{"compound": "a 5-atom In cluster on bare TiC(100)", "system": "lowest flat-lying form", "method": "r²SCAN+rVV10", "shortest In-In distance within the cluster [Å]": 2.98, "shortest distance to a surface C atom [Å]": 2.34, "net Bader charge on the cluster [e]": 0.81, "net Hirshfeld spin moment on the cluster [μB]": 0.0, "adhesion energy against the free cluster frozen in this shape (positive if bound) [eV]": 6.94}
{"compound": "the gas-phase silylation In(CH3)3 + Si2Cl6 → In(SiCl3)(CH3)2 + SiCl3CH3", "method": "ωB97X-D3(BJ)", "In-Si distance (new bond in the first product) [Å]": 2.55, "In-Si Mayer bond order (new bond in the first product)": 0.86, "Hirshfeld charge on the In in the first product [e]": 0.52, "Si-C distance (new bond in the second product) [Å]": 1.84, "Si-C Mayer bond order (new bond in the second product)": 1.18, "Hirshfeld charge on the Si in the second product [e]": 0.36}
{"compound": "Al7BN8", "space_group": "Cm, No. 8", "system": "Ni_i, ordered alloy", "method": "r²SCAN with HSE06 band edges", "remark": "a lower state may be missing; less sure for a partly filled d or f shell; a charge may not be stable; the carriers may be the host's own; the host's gap may be too narrow", "transition level above valence band (-1/-2) [eV]": 4.87, "transition level below conduction band (-1/-2) [eV]": 0.22}
{"compound": "Si diffusion along the Σ11 (332)[1-10] symmetric tilt grain boundary in bcc Mo", "method": "DFT-PBEsol", "remark": "the same calculation in r2SCAN missed its lab check", "energy of the substitutional Si above the most stable state of Si there [eV]": 0.00, "energy of the pair of substitutional Si and a vacancy on Mo sites above the most stable state of Si there [eV]": 1.31, "energy of the Si interstitial or interstitialcy above the most stable state of Si there [eV]": 0.67}
{"compound": "SiH2(SiH3)-SiH3 cluster (model of silicon) at the intermediate of aqueous oxidation of its Si-Si bond by H2O2", "system": "6 further explicit waters, etchant at 1 mol/L, multistep oxidation; at this point: with the bond whole", "method": "ωB97M-V/SMD//B3LYP-D4", "Si-Si Wiberg bond order (bond to the leaving group)": 0.95, "intrinsic atomic orbital charge on the central Si [e]": 0.16, "intrinsic atomic orbital charge on the leaving Si [e]": 0.49}
{"compound": "3C-SiC", "space_group": "F-43m, No. 216", "system": "Ga_C, defect conc. 1E20/cm3, q = +1, 2 unpaired e⁻, excl. free-carrier scattering", "method": "PBEsol (partly with r²SCAN force constants) + T-matrix and Boltzmann transport", "remark": "the same calculation in r2SCAN missed its lab check on dopants that give free carriers; the defect's scattering is probably a little low; leaves out scattering by the defect's spin or reorientation; rough, as its electronic state depends on the k-points; sensitive to a small gap between the defect's levels", "mean phonon-defect scattering rate (2 THz) [ns⁻¹]": 1.8, "mean phonon-defect scattering rate (3 THz) [ns⁻¹]": 27, "mean phonon-defect scattering rate (4 THz) [ns⁻¹]": 450, "mean phonon-defect scattering rate (6 THz) [ns⁻¹]": 250, "mean phonon-defect scattering rate (8 THz) [ns⁻¹]": 180, "mean phonon-defect scattering rate (12 THz) [ns⁻¹]": 160}
{"compound": "Mg4 cluster on Ir(111)", "system": "most stable configuration found, no reaction with the surface", "method": "DFT-PBEsol", "remark": "the same calculation in r2SCAN+rVV10 missed its lab check", "binding energy per atom against isolated adatoms (positive if bound) [eV]": -0.14, "energy to detach one atom as an isolated adatom [eV]": -0.27, "energy per atom relative to the bulk metal [eV]": -0.96, "binding energy per atom against free atoms (positive if bound) [eV]": 2.68, "energy to split into adsorbed clusters of 2 and 2 atoms [eV]": -0.14}
{"compound": "O vacancy with 2 N in place of 2 O beside it near the interface of amorphous Al2O3 on β-Ga2O3(-201)", "system": "1.1 Å into β-Ga2O3 from interface 1", "method": "DFT-HSE06", "remark": "one site in one model", "net spin moment (charge state -1) [μB]": 1, "largest Hirshfeld spin of one atom, on N (charge state -1) [μB]": 0.65}